First-principles data

[the study of adsorption in HSE06 (starting from r²SCAN's structures)] CaCd2TeO6 (Pc), (010) surface: E_ads(H) from HSE06 = -1.72 eV
[DFT (PBE)] rock salt cerium monotelluride: largest site-resolved magnetic moment = 1.01 μB, saturation magnetic polarisation Js = 0.00 T, magnitude of the spin polarization at the Fermi level = 0.0 %, min(E_non-FM) − EFM = -17 meV per magnetic atom; vs lab value: ordered moment = 0.2 μB (NaCl structure, for Ce)
[HSE06+D3] HfBrCl (R-3m, No. 166): magnetization M = 0.00 Bohr magnetons per atom
[r²SCAN+rVV10] Pt3Cs2S4 (Fmmm, No. 69): calculated energy gap = 1.78 eV
[DFT (r2SCAN)] ZnW9C8 (P-6m2, No. 187): magnetization M = 0.00 Bohr magnetons per atom
[PBEsol] Si: the Si(001) surface with 1 N and 3 O added, structure 004560: energy relative to the starting structure = 0.57 eV
[hybrid DFT (HSE06)] CdBiSbO6 (P312, No. 149): calculated energy gap = 2.20 eV
[r²SCAN+rVV10] MnGeTe2 (P4/mmm, No. 123): D_calc = 6.31 g/cm3, E_compound − E_competing phases = 42 meV atom⁻¹, cohesion energy = 3.40 eV/atom
[DFT (r2SCAN)] CrSr3N4 (Pbca, No. 61): D_calc = 4.51 g/cm3, E_compound − E_competing phases = -39 meV atom⁻¹, cohesion energy = 4.59 eV/atom
[r²SCAN+rVV10] CuInSiTe4 (I-4): calculated energy gap = 1.25 eV
[band alignment in G0W0 (on r²SCAN's bands)] zirconium nitride chloride (P-3m1, No. 164), (0001) slab: E_vac − E_VBM (G0W0, lowest-energy surface) = 7.66 eV, depth of the G0W0 quasiparticle conduction band edge below the vacuum level = 4.61 eV
[r²SCAN+rVV10] CaMg2S3 (P-3m1): magnetization M = 0.00 Bohr magnetons per atom
[DFT (r2SCAN)] Fe2UGeSi (I4mm, No. 107): mean atomic volume = 16.3 Å³ per atom
[HSE06 multiphonon and radiative capture in SRH statistics] Hg impurity in 400-nm-thick Ga16In20N36 with a doping density of 1 × 10¹⁸ cm⁻³: log₁₀ τ_SRH = -8.87 s
[r²SCAN+U] CoKO2 (I-42d, No. 122), neutral O vacancy, O-rich: energy of formation = 2.55 eV
[DD-r²SCANH] Mg2AlO5B (P2/m, No. 10): calculated energy gap = 9.34 eV